crystal  symmetry  case  method  remark  lowest principal component of the activation elastic dipole tensor, transition state minus the orientation average of the ground state (positive if the crystal expands) [eV]  intermediate principal component of the activation elastic dipole, saddle point minus orientation-averaged ground state (positive if it expands the crystal) [eV]  largest eigenvalue of ΔPij = Pij(saddle) − ⟨Pij(ground state)⟩ averaged over orientations (positive for lattice expansion) [eV]
zircon (ZrSiO4)  -  Cl–vacancy pair moving on the O sublattice, path: the lowest for long-range travel, charge +1  r2SCAN  not checked against measurements  -11.3  -3.4  13.3
InP  -  Zr_{i} diffusion, path: the lowest for long-range travel, charge +4  PBEsol  the same calculation in r2SCAN missed its lab check  -5.0  3.7  3.7
zircon-type HfSiO4  -  S_{i} diffusion, path: the lowest for long-range travel along one line, charge +2  HSE06  not checked against measurements  -9.3  6.8  11.2
rhombohedral LaAlO3  R-3c  In_{i} diffusion, path: the lowest for long-range travel within one plane, charge +1  r2SCAN  rough, as the host's stress is far from linear; depends on the cell's size; a rival form or path lies close; not checked against measurements  -8.4  -0.3  30.8
bixbyite Sc2O3  -  H_{i} diffusion, path: the lowest for long-range travel, charge -1  r2SCAN  a rival form or path lies close; not checked against measurements  -2.3  -0.6  7.6